Computed values

With DFT (LDA), we obtain for RbAgTe (P-6m2, No. 187) a lowest optical phonon at the zone centre (negative if imaginary) of 63.07 cm⁻¹. With DFT (r2SCAN), we obtain for HfZrZnIn (I4/mmm, No. 139) a lowest optical phonon at the zone centre (negative if imaginary) of 68.15 cm⁻¹. With HISS, we obtain for Zr2Ni2Sn (Cmmm, No. 65) (+1.5% biaxial strain in the (010) plane) a lowest optical phonon at the zone centre (negative if imaginary) of 89.89 cm⁻¹. Calculations on VFeO3 (R3, No. 146) with DFT-PBEsol yield a lowest optical phonon at the zone centre (negative if imaginary) of 121.0 cm⁻¹. With HSE06+D3, we obtain for TeAsCl (P63mc, No. 186) (-2.4% uniaxial strain along [1-100]) a lowest optical phonon at the zone centre (negative if imaginary) of 19.86 cm⁻¹. Calculations on Li3TaTe4 (P-43m, No. 215) with PET-OMat-S (machine-learned potential) yield a lowest optical phonon at the zone centre (negative if imaginary) of 31.07 cm⁻¹. With DFT-PBEsol, we obtain for Ni3Zn (Pm-3m) a lowest optical phonon at the zone centre (negative if imaginary) of 187.9 cm⁻¹. With DFT-PBEsol, we obtain for NiRhAl2 (R3m, No. 160) a lowest optical phonon at the zone centre (negative if imaginary) of 90.09 cm⁻¹.